{"formula": "Bi3SbS6", "sg": "No. 11", "case": "sulfur vacancy, site 2e at 0.75 0.25 0.2, in the growth that favours it most", "xc": "r²SCAN+rVV10 with HSE06 band edges", "remark": "further charges may be stable", "defect formation energy at the valence band maximum (q = +2) [eV]": -1.39, "defect formation energy at the valence band maximum (q = +1) [eV]": -0.03, "defect formation energy at the valence band maximum (q = 0) [eV]": 0.93}
{"formula": "Ba6SrZr(BO3)6", "sg": "No. 148", "case": "nitrogen on the oxygen site, site 18f at 0.04 0.15 0.38", "xc": "HSE06 hybrid DFT", "(0/+1) CTL above the VBM [eV]": 0.86, "(0/+1) CTL below the CBM [eV]": 5.01, "(-1/0) CTL above the VBM [eV]": 2.12, "(-1/0) CTL below the CBM [eV]": 3.76}
{"formula": "(21-34)-oriented Y3ScO6 surface", "sg": "No. 148", "case": "terminated by YO over YO and O, from the bulk band edges", "xc": "HSE06 hybrid DFT", "electron affinity χ [eV]": 0.02}
{"formula": "(101)-oriented SrCuTeF surface", "sg": "No. 129", "case": "terminated by Te over CuF, from the bulk band edges", "xc": "HSE06 hybrid DFT", "electron affinity χ [eV]": 2.30}
{"formula": "SbAsSe3", "sg": "Pnma", "case": "Se vacancy, site 4c at 0.5 0.25 0.12", "xc": "r²SCAN+rVV10 with HSE06 band edges", "ZPL of the conduction-band-to-defect transition (initial charge state -1) [eV]": 0.70, "E_rel (e⁻ capture at q = -1) [eV]": 0.88, "mean phonon energy ħω for electron capture at q = -1 [meV]": 6, "lower limit on the Huang–Rhys factor for electron capture by a center of charge -1": 135.4, "classical NMP barrier (e⁻ capture, initial charge state -1) [eV]": 0.01}
{"formula": "MnS2", "sg": "No. 11", "xc": "r²SCAN+rVV10", "out-of-plane distance between a layer's outermost nuclei [angstrom]": 2.70, "strain ε of the layer when freed from the bulk [%]": 0.0, "basal spacing of the crystal [angstrom]": 5.77, "shortest interlayer contact distance d_min [angstrom]": 3.63}
{"formula": "(112)-oriented InAlSb2 surface", "sg": "No. 115", "case": "terminated by InAlSb2 over InAlSb2", "xc": "r²SCAN+rVV10", "outward displacement of the outermost Sb atoms relative to the slab centre [angstrom]": 0.29, "outward displacement of the outermost Al atoms relative to the slab centre [angstrom]": -0.57, "outward displacement of the outermost In atoms relative to the slab centre [angstrom]": -0.49}
{"formula": "(001)-oriented LaCF surface", "sg": "No. 12", "case": "terminated by F over La", "xc": "r2SCAN meta-GGA", "electron work function [eV]": 2.55}